Simulation summary

We ran r²SCAN+rVV10 on TiAl (001) [P4/mmm]/Cd2GeAs4 (001) [Pnma], fit 2 (remark: this method failed a lab check: work of separation) and found that its ideal work of separation is 3.23 J/m^2. When Hf (0001) [P6_3/mmc]/MoSe2 (0001) [P6_3/mmc] is calculated with r²SCAN+rVV10, the minimum atom–atom distance between film and substrate is 2.68 Å and the interface dipole potential step ΔV is -0.104 eV. We ran r²SCAN+rVV10 with HSE06 band edges on LaGaO3 (001) [Pnma] covered by Si (110) [Fd-3m] and found that its hole barrier from Si into LaGaO3 is 4.14 eV and its electron barrier from LaGaO3 into Si is -0.252 eV. We ran r²SCAN+rVV10 with HSE06 band edges on K (100) [Im-3m]/MgCN2 (01-12) [R-3m] (remark: this method failed a lab check: a barrier's change between two metals on one substrate) and found that its barrier height ΦBn is 0.888 eV and its barrier height ΦBp is 4.14 eV. We ran r²SCAN+rVV10 on P42/mnm TaO2(110) on Fd-3m LaRu2(111) and found that its ideal work of separation is 2.20 J/m^2, its minimum atom–atom distance between film and substrate is 2.15 Å and its work function difference (TaO2 minus LaRu2) is 0.832 eV. We ran r²SCAN+rVV10 on LaGaO3 (001) [Pnma]/GaP (110) [F-43m] and found that its ideal work of separation is 1.43 J/m^2, its minimum atom–atom distance between film and substrate is 1.97 Å and its interface dipole potential step ΔV is -1.46 eV. We ran r²SCAN+rVV10 on BaHI (001) [P4/nmm]/WSe2 (0001) [P6_3/mmc] and found that its ideal work of separation is 0.210 J/m^2, its minimum atom–atom distance between film and substrate is 3.67 Å and its interface dipole potential step ΔV is -0.00182 eV. When TmMg (100) [Pm-3m]/BaCu2S2 (100) [Pnma] is calculated with r²SCAN+rVV10, the minimum atom–atom distance between film and substrate is 2.56 Å and the interface dipole potential step ΔV is -1.10 eV. We ran r²SCAN+rVV10 on P42/mnm IrO2(100) on I4/mmm TiGa3(112) and found that its ideal work of separation is 3.52 J/m^2, its minimum atom–atom distance between film and substrate is 1.81 Å and its work function difference (IrO2 minus TiGa3) is 1.99 eV. When amorphous Al0.6Si0.4O1.03N0.44 on GaN is calculated with r²SCAN with hybrid band edges (remark: a learned potential made the glass; this method failed a lab check: barrier for electrons), the electron barrier from GaN into Al0.6Si0.4O1.03N0.44 is 2.52 eV. When CuInSe2 (103) [I-42d] covered by Ba3As2O8 (01-15) [R-3m] is calculated with r²SCAN+rVV10 with HSE06 band edges, the hole barrier from Ba3As2O8 into CuInSe2 is -3.68 eV and the electron barrier from CuInSe2 into Ba3As2O8 is 1.85 eV. When Ba2S3 [I41md] is calculated with hybrid DFT (HSE06), the computed band-gap energy is 2.60 eV. We ran r²SCAN+rVV10 with HSE06 band edges on LaOBr on GaSe and found that its electron barrier from GaSe into LaOBr is 0.971 eV. When ditantalum silicide (Ta2Si) [No. 140] is calculated with DFT (r2SCAN), the shear modulus μ is 125 GPa and the E-modulus is 317 GPa. We ran DFT (r2SCAN) on YMnSi [No. 62] and found that its crystallographic density Dx is 4.96 g/cm^3, its decomposition energy (negative if stable) is 16 meV/atom, its atomisation energy per atom is 4.66 eV/atom and its Fermi-level density of states is 0.79 per eV per atom. When MnPt (101) [P4/mmm]/LaGaO3 (110) [Pnma] is calculated with r²SCAN+rVV10, the minimum atom–atom distance between film and substrate is 1.89 Å and the interface dipole potential step ΔV is 0.972 eV.